r²SCAN predicts that tetragonal BiPd5Pt4 [No. 139] (remark: the magnetic order is undecided) has a largest site-resolved magnetic moment of 0.42 μ_B, a magnetic polarization J of 0.09 T, a magnitude of the spin polarization at the Fermi level of 7 % and an energy gain of the FM state over the most stable alternative spin configuration of 0.0 meV per magnetic atom.
r2SCAN+U predicts that triclinic Mn5O16Sc3Ti4 [No. 1] has a largest site-resolved magnetic moment of 4.17 μ_B, a magnetic polarization J of 0.42 T and an energy gain of the FM state over the most stable alternative spin configuration of -22 meV per magnetic atom.
r2SCAN+U predicts that Co2Ti3O8 [R-3m] has a largest site-resolved magnetic moment of 2.49 μ_B, a magnetic polarization J of 0.00 T and an energy gain of the FM state over the most stable alternative spin configuration of -6 meV per magnetic atom.
r2SCAN+U gives monoclinic Mg3NiO48P16V4 [No. 3] (remark: the magnetic order is undecided) a largest site-resolved magnetic moment of 2.24 μ_B, a magnetic polarization J of 0.13 T and an energy gain of the FM state over the most stable alternative spin configuration of -1 meV per magnetic atom.